r2SCAN+rVV10 gives C12H18Br2 [P21/c] a valence-band separation E_v1 − E_v2 of 0.00 eV.

r2SCAN+rVV10 gives Cs2RbIrCl6 [Fm-3m] a valence-band separation E_v1 − E_v2 of 0.00 eV.

r2SCAN gives CsSn2(AsO4)3 [R-3c] a valence-band separation E_v1 − E_v2 of 0.00 eV.

r2SCAN+rVV10 gives Fr4US5 [I4] a valence-band separation E_v1 − E_v2 of 0.47 eV.

r2SCAN+rVV10 predicts that Ca3BiSb [Pmmn] has a valence-band separation E_v1 − E_v2 of 0.49 eV.

r2SCAN gives SrLaAgS3 [Pnma] a valence-band separation E_v1 − E_v2 of 0.14 eV.

r2SCAN+rVV10 predicts that C6H15AgF6N3P [P-1] has a valence-band separation E_v1 − E_v2 of 0.09 eV.

r2SCAN gives KAsP2O8 [R-3] a valence-band separation E_v1 − E_v2 of 0.00 eV.